Calculated properties

Task: estimate the TASK on r2SCAN geometries result for Ge:Mn (Fd-3m, [Mn] = 6.8×10²⁰ cm⁻³, 1.56% of Ge sites) (periodic array of neutral dopants, at the undoped r2SCAN lattice, no spin-orbit coupling, conduction band edge taken at L) (remark: not checked against measurements; its carriers are neither clearly free nor bound; the valence band edge is ill-defined).
Answer: mean energy of the second-lowest minority-spin Mn d level in the conduction band (above the valence band edge) 3.05 eV, bottom of the second-lowest minority-spin Mn d level in the conduction band (above the valence band edge) 2.94 eV, top of the second-lowest minority-spin Mn d level in the conduction band (above the valence band edge) 3.19 eV, filling of the second-lowest minority-spin Mn d level in the conduction band 0.0 % and share on Mn of the second-lowest minority-spin Mn d level in the conduction band 39 %